Simulation summary

When Sn2PbTeO4Br2 in Amm2 is calculated with MS2, the orientationally averaged effective hole mass (harmonic average) is 1.401 m₀.
We ran DFT (r2SCAN) on RbZnP in P63/mmc and found that its orientationally averaged effective hole mass (harmonic average) is 0.216 m₀.
When Ba3SiS2O3 in R3m is calculated with DFT (r2SCAN) (remark: doubtful), the orientationally averaged effective hole mass (harmonic average) is 0.870 m₀.
When Sr3AsSb in Pmmn is calculated with DFT (LDA), the orientationally averaged effective hole mass (harmonic average) is 0.841 m₀.